Relaxed structures from a DFT study of a Si dangling bond (backed by two Si and one Ge, a model of the Pb1 centre) near the interface of SiO2 on Si0.75Ge0.25(001) strained to Si

They can include metastable forms and reference structures, such as a clean host or a free molecule. Learned potentials proposed many of the starting structures, and made any amorphous part.

A reaction's end (Ge20H7O69SSi113, net moment 1 μB), relaxed in HSE06:
210
Lattice="10.8886 0 0 0 10.8886 0 0.5327 0.1803 30.2467" pbc="T T T"
O 2.822 8.189 0.187
O 8.323 2.715 0.28
Si 1.664 7.094 0.619
Si 1.28 1.266 0.722
Si 4.389 4.12 0.662
Si 3.937 9.316 0.657
Si 7.243 1.571 0.778
Si 7.461 7.382 0.788
Si 9.148 9.113 0.762
Si 9.445 3.778 0.858
Si 2.816 5.421 1.879
Si 2.819 0.03 1.991
Si 8.325 5.525 1.986
Si 0.097 8.202 1.976
Si 5.586 8.203 1.962
Si 5.674 2.768 2.066
Si 8.288 10.854 2.105
Si 0.052 2.602 2.188
Si 4.21 1.401 3.336
Si 1.503 4.067 3.331
Si 4.209 6.78 3.277
Si 6.998 4.15 3.404
Si 9.703 6.808 3.386
Si 1.469 9.546 3.358
Si 6.856 9.552 3.419
Si 9.613 1.278 3.527
Si 2.88 2.761 4.72
Si 2.876 8.173 4.664
Si 8.302 8.19 4.715
Si 8.313 2.758 4.781
Ge 0.144 5.411 4.767
Ge 5.539 5.447 4.753
Ge 0.124 10.82 4.848
Ge 5.51 10.912 4.795
Ge 1.543 6.833 6.135
Si 4.158 9.501 6.146
Ge 1.522 1.396 6.156
Ge 6.935 1.411 6.178
Si 4.196 4.079 6.163
Si 9.664 4.059 6.181
Ge 6.951 6.841 6.15
Si 9.613 9.477 6.197
Si 2.877 5.448 7.544
Si 8.31 5.429 7.522
Si 5.549 8.197 7.529
Si 11.011 8.155 7.531
Si 2.851 10.874 7.533
Si 8.298 10.888 7.546
Si 11.017 2.73 7.559
Si 5.555 2.759 7.55
Si 4.192 1.383 8.866
Si 9.641 1.374 8.915
Si 1.52 4.072 8.891
Si 6.958 4.083 8.897
Si 4.211 6.834 8.909
Si 9.66 6.791 8.875
Si 1.485 9.514 8.885
Si 6.924 9.537 8.891
Si 8.306 8.164 10.208
Si 2.89 2.742 10.26
Si 8.305 2.748 10.291
Ge 5.581 5.441 10.284
Ge 11.014 5.411 10.268
Si 2.857 8.204 10.273
Ge 5.534 10.914 10.263
Ge 11.004 10.865 10.288
Si 9.606 9.475 11.631
Ge 1.545 1.375 11.672
Ge 6.894 1.418 11.704
Si 4.221 4.071 11.682
Si 9.668 4.066 11.694
Ge 1.522 6.8 11.677
Ge 6.99 6.833 11.684
Si 4.173 9.572 11.675
Si 11.053 2.725 13.037
Si 10.949 8.126 13.004
Si 5.565 8.236 12.977
Si 8.236 10.819 12.971
Si 2.921 5.432 13.062
Si 8.349 5.433 13.08
Si 2.873 10.911 13.128
Si 5.529 2.787 13.153
Si 9.63 1.285 14.223
Si 1.44 9.447 14.318
Si 1.564 4.054 14.407
Si 4.283 6.887 14.353
Si 6.89 9.52 14.404
Si 6.981 4.136 14.471
Si 9.655 6.812 14.476
Si 4.179 1.43 14.564
Si 8.383 2.655 15.649
Si 10.909 10.767 15.581
Si 2.833 8.16 15.685
Ge 11.105 5.44 15.796
Ge 5.785 5.739 15.819
Si 8.268 8.207 15.785
Ge 5.596 10.916 15.869
Si 3.011 2.978 15.968
O 1.026 0.919 16.344
Si 10.034 3.669 16.919
Si 7.327 1.153 17.096
Si 4.24 4.597 17.081
Si 1.852 6.576 17.109
Si 3.99 9.613 17.074
Si 9.428 9.741 17.057
Si 0.751 2.063 17.46
O 2.259 2.679 17.45
Ge 6.957 7.16 17.497
O 3.062 5.608 17.637
O 8.391 10.9 17.605
H 3.058 10.541 17.77
O 5.105 4.015 18.336
O 6.835 2.007 18.391
O 1.139 7.223 18.417
O 10.014 8.95 18.37
Si 5.369 8.574 18.598
O 11.155 1.282 18.789
Si 6.416 3.414 19.058
O 7.686 4.437 19.073
Si 10.667 7.681 19.143
O 9.64 6.418 19.187
Si 8.069 6.003 19.363
O 5.984 9.864 19.428
O 4.761 7.576 19.754
Si 10.955 1.286 20.383
O 5.989 3.123 20.573
O 11.079 8.171 20.624
O 9.383 1.276 20.823
O 4.692 0.846 20.924
O 0.765 2.632 20.907
O 7.758 6.275 20.947
Si 5.672 10.456 20.907
O 3.375 3.079 21.013
O 0.722 10.805 20.957
Si 4.787 2.399 21.363
Si 4.586 7.738 21.359
O 7.063 10.952 21.535
O 1.69 4.994 21.627
Si 10.944 9.464 21.579
Si 1.946 3.385 21.699
O 3.072 7.325 21.735
O 4.94 9.275 21.745
O 9.358 9.732 21.784
Si 8.612 0.274 21.857
O 5.57 6.774 22.184
H 9.527 3.435 22.375
Si 7.035 6.145 22.4
Si 2.369 6.128 22.56
O 5.157 2.588 22.926
O 6.908 4.6 22.875
O 0.751 9.193 22.998
O 1.877 2.751 23.189
O 8.737 0.878 23.336
O 3.511 5.326 23.377
S 9.777 4.151 23.476
H 10.974 3.569 23.643
O 1.353 6.742 23.643
O 7.75 6.98 23.59
Si 6.149 3.515 23.814
H 2.346 3.151 23.925
Si 0.667 8.099 24.179
O 10.038 7.774 24.541
O 7.129 2.533 24.623
Si 8.043 1.211 24.747
O 5.297 4.329 24.922
Si 3.908 5.136 24.919
Si 8.586 7.258 24.95
O 7.112 10.832 25.176
O 2.714 4.216 25.529
O 1.396 8.675 25.48
O 4.04 6.565 25.633
O 9.239 1.46 25.802
O 8.691 5.892 25.82
O 7.935 8.421 25.879
O 5.412 8.83 25.993
H 2.843 10.637 26.141
Si 6.846 9.581 26.171
O 0.723 2.698 26.38
Si 4.52 7.673 26.707
Si 2.136 9.468 26.675
Si 1.996 3.583 26.833
Si 10.117 2.262 26.885
O 9.349 3.651 27.238
Si 8.948 5.227 27.267
O 3.216 8.417 27.314
O 3.089 2.66 27.579
O 5.268 4.18 27.686
O 6.891 10.208 27.671
O 1.577 4.802 27.794
O 5.378 6.859 27.823
O 1.052 9.975 27.766
O 5.33 1.472 28.012
O 10.154 6.058 27.989
O 10.335 1.216 28.112
O 7.58 5.374 28.104
Si 4.534 2.853 28.273
Si 6 5.466 28.372
Si 6.13 0.261 28.744
Si 0.567 5.541 28.809
Si 11.004 10.789 28.801
O 9.905 9.77 29.431
O 1.397 6.722 29.534
H 7.709 7.326 29.602
O 5.097 10.218 29.574
O 7.204 0.965 29.715
O 4.375 3.157 29.856
O 10.923 4.462 29.876
H 2.36 2.392 29.998
O 5.751 5.378 29.976
O 0.959 0.353 30.098

A reaction's end (Ge20H7O69SSi113, net moment 1 μB), relaxed in HSE06:
210
Lattice="10.8886 0 0 0 10.8886 0 0.5327 0.1803 30.2467" pbc="T T T"
O 2.831 8.2 0.169
O 8.328 2.716 0.268
Si 4.431 4.11 0.634
Si 1.677 7.1 0.602
Si 3.955 9.319 0.633
Si 1.295 1.284 0.716
Si 7.264 1.558 0.767
Si 7.468 7.385 0.781
Si 9.165 9.104 0.763
Si 9.439 3.786 0.855
Si 2.839 5.42 1.842
Si 2.835 0.04 1.969
Si 8.323 5.53 1.986
Si 0.112 8.199 1.973
Si 5.593 8.21 1.952
Si 5.692 2.761 2.055
Si 8.307 10.853 2.101
Si 0.057 2.615 2.178
Si 4.213 1.412 3.323
Si 1.51 4.084 3.308
Si 4.209 6.787 3.26
Si 1.477 9.561 3.341
Si 6.996 4.156 3.399
Si 9.703 6.817 3.379
Si 6.859 9.564 3.407
Si 9.618 1.293 3.521
Si 2.874 8.185 4.649
Si 2.876 2.775 4.701
Ge 5.532 5.457 4.742
Si 8.3 8.203 4.705
Ge 5.508 0.036 4.783
Si 8.312 2.772 4.777
Ge 0.146 5.422 4.753
Ge 0.128 10.833 4.835
Ge 1.516 1.417 6.142
Si 4.179 4.096 6.15
Ge 1.53 6.855 6.122
Ge 6.94 6.86 6.136
Si 4.15 9.519 6.134
Ge 6.922 1.431 6.168
Si 9.658 4.082 6.173
Si 9.604 9.5 6.183
Si 11.006 2.748 7.546
Si 5.534 2.779 7.539
Si 2.859 5.469 7.53
Si 8.297 5.455 7.512
Si 5.537 8.216 7.517
Si 10.996 8.179 7.518
Si 2.84 10.896 7.521
Si 8.283 10.909 7.534
Si 4.171 1.406 8.862
Si 9.62 1.401 8.899
Si 1.497 4.099 8.879
Si 6.93 4.112 8.88
Si 9.634 6.83 8.867
Si 4.19 6.857 8.892
Si 1.467 9.541 8.871
Si 6.904 9.562 8.88
Ge 10.985 5.443 10.249
Si 8.278 8.2 10.211
Si 2.864 2.772 10.251
Si 8.274 2.777 10.268
Ge 5.553 5.467 10.273
Si 2.839 8.231 10.254
Ge 5.511 10.934 10.258
Ge 10.975 10.888 10.27
Si 9.575 9.52 11.636
Ge 1.502 1.408 11.65
Ge 6.871 1.45 11.689
Si 4.193 4.101 11.677
Si 9.609 4.119 11.667
Ge 1.496 6.832 11.651
Ge 6.947 6.87 11.678
Si 4.149 9.591 11.671
Si 10.988 2.775 12.986
Si 2.889 5.475 13.047
Si 10.919 8.146 12.982
Si 5.535 8.261 12.998
Si 8.207 10.872 12.987
Si 5.51 2.815 13.14
Si 8.293 5.474 13.081
Si 2.83 10.94 13.094
Si 9.574 1.389 14.234
Si 1.489 4.099 14.341
Si 1.39 9.49 14.284
Si 4.242 6.907 14.375
Si 6.869 9.558 14.419
Si 4.142 1.45 14.518
Si 6.915 4.192 14.489
Si 9.601 6.865 14.462
Si 10.853 10.829 15.521
Si 8.292 2.714 15.706
Si 2.781 8.217 15.666
Si 2.949 3.017 15.847
Ge 11.049 5.473 15.759
Si 8.253 8.257 15.816
Ge 5.728 5.763 15.879
Ge 5.532 10.941 15.859
O 1.031 0.879 16.341
Si 10.053 3.661 16.923
Si 4.095 4.611 17.041
Si 9.397 9.862 17.038
Si 7.208 1.2 17.128
Si 1.764 6.647 17.067
Si 3.986 9.595 17.09
Si 0.791 2.029 17.444
O 2.261 2.696 17.361
Ge 7.021 7.107 17.493
O 2.939 5.645 17.595
O 8.323 10.982 17.595
H 3.077 10.499 17.848
O 4.71 3.815 18.313
O 10.181 9.275 18.346
O 6.655 2.014 18.42
O 1.042 7.277 18.371
Si 5.405 8.52 18.576
O 0.373 1.334 18.834
O 7.125 4.568 19.009
Si 6.063 3.382 19.07
S 9.7 4.147 19.065
Si 10.675 7.948 19.137
H 10.907 4.719 19.235
Si 8.159 5.875 19.324
O 9.464 6.928 19.252
O 5.959 9.822 19.433
O 4.773 7.507 19.706
Si 10.931 1.325 20.412
O 5.683 3.071 20.593
O 11.246 8.36 20.59
O 9.339 1.188 20.718
Si 5.69 10.345 20.946
O 0.602 2.698 21.011
O 7.915 6.029 20.955
O 4.66 0.691 21.06
O 0.771 10.934 21.088
Si 4.661 7.596 21.321
O 3.184 2.813 21.39
Si 4.672 2.242 21.523
O 7.09 10.849 21.542
O 1.666 4.973 21.651
O 3.141 7.237 21.724
Si 11.037 9.549 21.65
Si 8.628 0.249 21.84
O 5.058 9.103 21.773
Si 1.758 3.358 21.906
O 9.442 9.743 21.876
O 5.639 6.559 22.058
Si 7.111 5.964 22.35
Si 2.405 6.083 22.567
O 7 4.439 22.894
O 5.236 2.427 23.029
O 0.848 9.203 23.053
H 9.886 4.396 23.177
O 8.738 0.969 23.273
O 1.433 2.923 23.419
O 3.523 5.243 23.375
O 7.758 6.858 23.547
O 1.406 6.725 23.649
Si 6.207 3.417 23.865
H 1.911 3.316 24.154
Si 0.689 8.065 24.186
O 10.039 7.72 24.432
Si 8.125 1.177 24.741
O 7.207 2.504 24.738
O 5.335 4.28 24.92
Si 3.953 5.095 24.912
Si 8.611 7.169 24.886
O 7.248 10.758 25.157
O 2.747 4.231 25.577
O 4.114 6.547 25.578
O 1.332 8.584 25.555
O 9.373 1.423 25.737
O 8.773 5.789 25.732
O 7.963 8.312 25.85
O 5.464 8.817 25.976
H 2.829 10.562 26.068
Si 6.922 9.518 26.152
O 0.792 2.685 26.427
Si 4.573 7.646 26.671
Si 2.151 9.411 26.673
Si 10.183 2.223 26.874
Si 2.066 3.563 26.88
O 9.376 3.594 27.213
Si 9.007 5.177 27.209
O 3.263 8.376 27.281
O 3.171 2.615 27.569
O 5.349 4.143 27.668
O 6.962 10.159 27.652
O 5.424 6.827 27.789
O 1.124 9.953 27.803
O 1.668 4.754 27.882
O 10.229 6.012 27.9
O 5.412 1.439 27.984
O 10.361 1.171 28.098
O 7.645 5.378 28.051
Si 4.616 2.816 28.256
Si 6.066 5.443 28.341
Si 6.193 0.217 28.721
Si 0.6 5.534 28.802
Si 11.042 10.764 28.808
O 9.941 9.745 29.431
O 1.394 6.743 29.52
O 5.137 10.191 29.543
H 7.724 7.328 29.594
O 7.251 0.924 29.709
O 4.44 3.126 29.837
O 10.903 4.493 29.877
O 5.813 5.354 29.945
H 2.374 2.41 29.988
O 0.971 0.361 30.108
